Calculated properties

B2 NiMn (Pm-3m), +4.5% uniaxial strain along [001], other dimensions held
functional: PBEsol
density of states within about 0.2 eV of the Fermi level: 0.720 states/eV per atom
mean Fermi velocity: 3.425 10⁵ m/s
spin polarisation near the Fermi level: -60.32 %
largest spin moment on one atom: 3.518 μB
energy relative to the unstrained cell: 11.80 meV/atom
uniaxial stress, positive in tension: 7.022 GPa